DFT results

Compound; Case; Theory; Remark; Result
amorphous ternary oxide containing indium and gallium in a mole ratio of 1 to 2; Ga atom (bonded to 4 O at 1.85 to 1.89 Å), quenched structure 5, no defects; HSE06 on r²SCAN geometries; "such values missed their lab check; a learned potential made the glass"; ⁷¹Ga C_Q 12.8 MHz
amorphous Ga-Zn oxide (Ga:Zn = 1:2); "Ga atom (bonded to 4 O; 3.71 Å from the defect) at interstitial H (charge -1; as H on metal; nearest metals Zn at 1.7 Å, Ga at 1.7 Å, Ga at 2.7 Å, Zn at 2.8 Å and Zn at 3.1 Å)"; DFT-r2SCAN; "such values missed their lab check; a learned potential made the glass; usually not the lowest form at this charge"; "⁷¹Ga C_Q 13.7 MHz; EFG tensor asymmetry 0.79"
amorphous In-Ga-Zn oxide (In:Ga:Zn = 2:1:2); Ga atom (bonded to 4 O at 1.82 to 1.88 Å) (the higher in coupling of 2 such), defect-free, quenched sample 5; DFT-r2SCAN; "such values missed their lab check; a learned potential made the glass"; "⁷¹Ga C_Q 19.1 MHz; EFG tensor asymmetry 0.52"
amorphous ternary oxide containing indium and gallium in a mole ratio of 2 to 1; "Ga atom (bonded to 4 O; 3.03 Å from the defect) at interstitial H (charge -1; as a hydroxyl; nearest metals Ga at 2.3 Å, Ga at 2.4 Å, In at 2.6 Å, In at 2.8 Å and Ga at 3.0 Å)"; DFT-r2SCAN; "such values missed their lab check; a learned potential made the glass; it may ionize in a larger cell; metals trap two of the electrons, and in HSE06 such forms are almost never as stable as charge +1; includes a lasting rearrangement of the glass"; "⁷¹Ga C_Q 23.3 MHz; EFG tensor asymmetry 0.74"
amorphous ternary oxide containing indium and gallium in a mole ratio of 3 to 1; "Ga atom (bonded to 4 O; 3.94 Å from the defect) at an O vacancy (charge 0; the missing O was bonded to 2 In and 2 Ga; nearest metals Ga at 1.7 Å, In at 2.3 Å, Ga at 2.4 Å, In at 2.5 Å and Ga at 3.5 Å)"; LAK on r²SCAN geometries; "such values missed their lab check; a learned potential made the glass; the structure isn't a minimum in HSE06; it may ionize in a larger cell"; ⁷¹Ga C_Q 22.5 MHz
amorphous ternary oxide containing gallium and zinc in a mole ratio of 5 to 1; "Ga atom (bonded to 5 O; 3.70 Å from the defect) at interstitial H (charge +1; as a hydroxyl; nearest metals Ga at 2.4 Å, Ga at 2.5 Å, Ga at 2.7 Å, Ga at 3.1 Å and Ga at 3.4 Å)"; HSE06 on r²SCAN geometries; "such values missed their lab check; a learned potential made the glass; includes a lasting rearrangement of the glass"; ⁷¹Ga C_Q -10.9 MHz
amorphous In-Ga oxide (In:Ga = 1:1); "Ga atom (bonded to 4 O; to 5 O without the defect; 2.28 Å from the defect) at an O vacancy holding two H (charge +2; as one H on metal and a hydroxyl; the missing O was bonded to 2 In and 2 Ga; nearest metals Ga at 2.0 Å, In at 2.3 Å, Ga at 2.3 Å, In at 3.0 Å and In at 3.3 Å)"; DFT-r2SCAN; "such values missed their lab check; a learned potential made the glass; the sign means little, as η is near 1"; "⁷¹Ga C_Q 18.0 MHz; EFG tensor asymmetry 0.99"
amorphous 1:3:2 indium-gallium-zinc oxide; "Ga atom (neighbours O at 1.86, 1.87 and 1.89 Å; H at 1.60 Å; nearest metal Zn at 2.92 Å; 1.6 Å from the defect) at an O vacancy holding one H (charge -1; as H on metal; the missing O was bonded to 2 Ga and 2 Zn; nearest metals Ga at 1.8 Å, Zn at 2.2 Å, Ga at 2.4 Å, Zn at 3.3 Å and Ga at 3.6 Å)"; LAK on r²SCAN geometries; "such values missed their lab check; a learned potential made the glass; metals trap two of the electrons, and in HSE06 such forms are almost never as stable as charge +1"; "⁷¹Ga C_Q 14.5 MHz; EFG tensor asymmetry 0.57"
amorphous 3:1:1 indium-gallium-zinc oxide; "Ga atom (neighbours O at 1.88, 1.99, 2.03 and 2.06 Å; H at 1.58 Å; nearest metal Zn at 2.92 Å; 1.58 Å from the defect) at an O vacancy holding one H (charge +1; as H on metal; the missing O was bonded to 1 In and 2 Ga; nearest metals Ga at 1.9 Å, Ga at 2.2 Å, In at 2.8 Å, In at 3.4 Å and In at 3.5 Å)"; LAK on r²SCAN geometries; "such values missed their lab check; a learned potential made the glass"; "⁷¹Ga C_Q -32.2 MHz; EFG tensor asymmetry 0.42"
amorphous ternary oxide containing indium and gallium in a mole ratio of 1 to 5; "Ga atom (neighbours O at 1.83, 1.83 and 1.88 Å; H at 1.52 Å; nearest metal Ga at 2.78 Å; 1.52 Å from the defect) at interstitial H (charge -1; as H on metal; nearest metals Ga at 1.5 Å, In at 2.3 Å, Ga at 2.3 Å, Ga at 3.5 Å and Ga at 3.5 Å)"; DFT-r2SCAN; "such values missed their lab check; a learned potential made the glass; usually not the lowest form at this charge; includes a lasting rearrangement of the glass; the sign means little, as η is near 1"; "⁷¹Ga C_Q -26.0 MHz; EFG tensor asymmetry 0.92"
amorphous ternary oxide containing gallium and zinc in a mole ratio of 1 to 5; Ga atom (bonded to 4 O at 1.83 to 1.88 Å), quenched structure 3, no defects; HSE06 on r²SCAN geometries; "such values missed their lab check; a learned potential made the glass"; ⁷¹Ga C_Q 16.2 MHz
amorphous InGaZnO4 cooled from the melt at 3 K/ps; Ga atom (bonded to 4 O at 1.80 to 2.00 Å), quenched structure 6, no defects; HSE06 on r²SCAN geometries; "such values missed their lab check; a learned potential made the glass"; ⁷¹Ga C_Q 24.8 MHz
Ga2O3 in the amorphous phase; Ga atom (bonded to 4 O at 1.84 to 1.89 Å) (the higher in coupling of 2 such), quenched structure 7, no defects; HSE06 on r²SCAN geometries; "such values missed their lab check; a learned potential made the glass"; ⁷¹Ga C_Q 20.1 MHz
amorphous ternary oxide containing gallium and zinc in a mole ratio of 2 to 1; "Ga atom (bonded to 4 O; 3.76 Å from the defect) at an O vacancy holding one H (charge -1; as H on metal; the missing O was bonded to 2 Ga and 1 Zn; nearest metals Ga at 1.4 Å, Zn at 1.8 Å, Ga at 2.2 Å, Ga at 3.1 Å and Ga at 3.2 Å)"; HSE06 on r²SCAN geometries; "such values missed their lab check; a learned potential made the glass; metals trap two of the electrons"; ⁷¹Ga C_Q -25.3 MHz
amorphous In-Ga-Zn oxide (In:Ga:Zn = 1:2:1); "Ga atom (with a share of the trapped electrons; neighbours O at 1.85, 1.92 and 1.97 Å; nearest metal Zn at 2.44 Å; 1.44 Å from the defect) at an O vacancy with one H 2.4 Å away (charge -1; as H on metal; the missing O was bonded to 3 Ga; the metals nearest to the vacant site are Ga at 1.4 Å, Zn at 2.0 Å, Ga at 2.3 Å, Zn at 3.0 Å and Ga at 3.2 Å)"; DFT-r2SCAN; "such values missed their lab check; a learned potential made the glass; metals trap two of the electrons, and in HSE06 such forms are almost never as stable as charge +1"; "⁷¹Ga C_Q -29.8 MHz; EFG tensor asymmetry 0.31"
amorphous In-Ga-Zn oxide (In:Ga:Zn = 2:3:1); "Ga atom (bonded to 4 O; 3.42 Å from the defect) at an O vacancy (charge +2; the missing O was bonded to 1 In, 2 Ga and 1 Zn; nearest metals In at 2.0 Å, Ga at 2.0 Å, Zn at 2.2 Å, Ga at 2.4 Å and Ga at 3.4 Å)"; LAK on r²SCAN geometries; "such values missed their lab check; a learned potential made the glass; includes a lasting rearrangement of the glass"; ⁷¹Ga C_Q 28.8 MHz
amorphous ternary oxide containing gallium and zinc in a mole ratio of 1 to 1; "Ga atom (bonded to 5 O; to 4 O without the defect; 3.86 Å from the defect) at interstitial H (charge -1; as a hydroxyl; nearest metals Ga at 2.5 Å, Zn at 2.6 Å, Zn at 2.7 Å, Ga at 2.7 Å and Ga at 3.6 Å)"; DFT-r2SCAN; "such values missed their lab check; a learned potential made the glass; metals trap two of the electrons; includes a lasting rearrangement of the glass"; "⁷¹Ga C_Q 18.4 MHz; EFG tensor asymmetry 0.54"
amorphous 1:4:1 indium-gallium-zinc oxide; Ga atom (bonded to 4 O at 1.81 to 1.91 Å), quenched structure 4, no defects; HSE06 on r²SCAN geometries; "such values missed their lab check; a learned potential made the glass"; ⁷¹Ga C_Q -25.6 MHz
amorphous In-Ga-Zn oxide (In:Ga:Zn = 1:3:6); "Ga atom (bonded to 5 O; to 4 O without the defect; 2.96 Å from the defect) at interstitial H (charge -1; as a hydroxyl; nearest metals Zn at 2.4 Å, Zn at 2.4 Å, Ga at 2.6 Å, In at 2.7 Å and Ga at 3.0 Å)"; LAK on r²SCAN geometries; "such values missed their lab check; a learned potential made the glass; metals trap two of the electrons, and in HSE06 such forms are almost never as stable as charge +1; includes a lasting rearrangement of the glass"; ⁷¹Ga C_Q -20.9 MHz
amorphous 3:2:1 indium-gallium-zinc oxide; "Ga atom (bonded to 4 O; 3.72 Å from the defect) at an O vacancy (charge 0; the missing O was bonded to 2 In and 1 Ga; nearest metals In at 1.5 Å, In at 1.8 Å, Ga at 2.2 Å, In at 3.6 Å and Ga at 3.7 Å)"; LAK on r²SCAN geometries; "such values missed their lab check; a learned potential made the glass; the structure isn't a minimum in HSE06"; ⁷¹Ga C_Q -7.7 MHz
amorphous In-Ga-Zn oxide (In:Ga:Zn = 2:1:1); "Ga atom (bonded to 4 O; 3.68 Å from the defect) at interstitial H (charge -1; as H on metal; nearest metals In at 1.8 Å, In at 1.9 Å, Zn at 2.7 Å, Zn at 3.0 Å and In at 3.2 Å)"; LAK on r²SCAN geometries; "such values missed their lab check; a learned potential made the glass; usually not the lowest form at this charge; the sign means little, as η is near 1"; ⁷¹Ga C_Q -13.1 MHz